* GaZn3Y3La (R-3m, no. 166), R-3m site ordering, fraction of unlike pairs = 50%: GGA-PBEsol polycrystalline P-wave velocity 4.157 km/s, transverse acoustic velocity vT in polycrystalline form 2.282 km/s, elastic Debye temperature θD 267.1 K
* Al5Cr2V2 (Immm, no. 71): DFT-LDA magnetic moment 0.00 μ_B/atom